formula & case & method & remark & net charge on the attacked W by Bader partitioning [e] & Bader charge q(O) of the leaving atom [e] \\
\hline
glassy WO$_3$ & reaction W-O + H2 → W-H + H-O of one molecule with one W-O bond, one typical scissile bond of 2.02 Å in the bare host, first coordination shell of the W to be attacked: 5 O, of the leaving O: 2 W subtending 170° & r2SCAN+rVV10 & a learned potential made the glass; its cells are open ones, with large voids & 2.90 & -1.07 \\